First-principles data

1. the reaction cyclo[C(CH2CH3)CH2CH2CH2CH2CH2]* → cyclo[C(CH2CH3)CH2CH2CH2CH2CH]* + H* on Ru(10-11): optB88-vdW//rev-vdW-DF2 (remark: not checked against measurements) ΔE of reaction with adsorbates at infinite separation -0.59 eV
2. Langmuir–Hinshelwood step MoOCl₄* + AlH₂* → MoOCl₃* + AlH₂Cl* on Mo(110): rev-vdW-DF2 (remark: this method puts whole depositions too far uphill) ΔE of reaction with adsorbates at infinite separation -0.84 eV